DFT results

Q: What does EAM (force field) give for PtPd5 (P-6m2) (remark: without LO-TO splitting)?
A: The ω_max(Γ) is 200 cm⁻¹.

Q: What does PBEsol give for PdMgF6 (R-3) (remark: without LO-TO splitting)?
A: The ω_max(Γ) is 594 cm⁻¹.

Task: estimate the PBEsol result for RaPbWO6 (P312) (remark: without LO-TO splitting).
Answer: ω_max(Γ) 748 cm⁻¹

Task: estimate the PET-MAD-S 1.6 (machine-learned potential) result for InGa5AlAs7 (R3m) (remark: without LO-TO splitting).
Answer: ω_max(Γ) 375 cm⁻¹

Q: What does r²SCAN give for Fe4Cu5 (I4/mmm) (remark: without LO-TO splitting)?
A: The ω_max(Γ) is 285 cm⁻¹.

Task: estimate the SevenNet-l3i5 (machine-learned potential) result for Sc2SbBi (P63/mmc) ((0001)-plane biaxial strain: +1.5%) (remark: without LO-TO splitting).
Answer: ω_max(Γ) 201 cm⁻¹

Q: What does vdW-DF-C09 give for Ga2InAsSb2 (Imm2) (remark: without LO-TO splitting)?
A: The ω_max(Γ) is 228 cm⁻¹.

Q: What does PBEsol give for Zr3PdAu5Al3 (Imm2) (remark: without LO-TO splitting)?
A: The ω_max(Γ) is 245 cm⁻¹.

Task: estimate the r²SCAN result for AsGa3N4 (R3m) (in the InGa3N4 lattice) (remark: without LO-TO splitting).
Answer: ω_max(Γ) 660 cm⁻¹

Task: estimate the PBEsol result for Ti4Si3GeS4 (I-42m) (remark: without LO-TO splitting).
Answer: ω_max(Γ) 473 cm⁻¹

Task: estimate the optB88-vdW result for Ba2AuCu (R3m) (remark: without LO-TO splitting).
Answer: ω_max(Γ) 140 cm⁻¹

Task: estimate the r²SCAN result for RbKPdBr4 (Pmmm) (remark: without LO-TO splitting).
Answer: ω_max(Γ) 245 cm⁻¹

Q: What does HSE06 give for TaIrSi (F-43m) (remark: without LO-TO splitting)?
A: The ω_max(Γ) is 299 cm⁻¹.

Q: What does HSE06 give for CaPd2Sn (R-3m) (remark: without LO-TO splitting)?
A: The ω_max(Γ) is 216 cm⁻¹.

Task: estimate the PET-MAD-S 1.6 (machine-learned potential) result for ScTi2Si2 (P4/mbm) (remark: without LO-TO splitting).
Answer: ω_max(Γ) 407 cm⁻¹

Task: estimate the HSE12s result for ScCuIn (F-43m) (remark: without LO-TO splitting).
Answer: ω_max(Γ) 212 cm⁻¹

Q: What does r²SCAN give for Ag2CdSnSe4 (I-42m) (+4.5% biaxial strain in the (110) plane, other dimensions held) (remark: without LO-TO splitting)?
A: The ω_max(Γ) is 207 cm⁻¹.

Q: What does r²SCAN give for paramontroseite VO2 (Pnma) (applied [001]–[100] shear of +3.6%) (remark: without LO-TO splitting)?
A: The ω_max(Γ) is 620 cm⁻¹.
Measurements on unstrained VO2 (low-temperature phase, P21/c) find a highest zone-centre phonon of 710 cm⁻¹ (infrared-active, E perpendicular to a_m, infrared spectroscopy).

Task: estimate the EAM (force field) result for Ti2WNi (Fm-3m) (+1.5% uniaxial deformation along [001], cell otherwise fixed) (remark: without LO-TO splitting).
Answer: ω_max(Γ) 243 cm⁻¹

Q: What does PET-OMAD-S (machine-learned potential) give for Ti2PtPd3 (Pmm2) (remark: without LO-TO splitting)?
A: The ω_max(Γ) is 237 cm⁻¹.

Task: estimate the PET-OMat-S (machine-learned potential) result for VTi2SiC4 (P3m1) (-1% uniaxial strain along [11-20]) (remark: without LO-TO splitting).
Answer: ω_max(Γ) 754 cm⁻¹

Q: What does PBEsol give for full-Heusler MnCo2Ge (remark: without LO-TO splitting)?
A: The ω_max(Γ) is 277 cm⁻¹.

Q: What does PBEsol give for MgSnF6 (Fm-3m) (at 8 GPa) (remark: without LO-TO splitting)?
A: The ω_max(Γ) is 719 cm⁻¹.

Q: What does MACE-MPA-0 (machine-learned potential) give for CdCo2O3 (P3m1) (remark: not the ground state; without LO-TO splitting)?
A: The ω_max(Γ) is 536 cm⁻¹.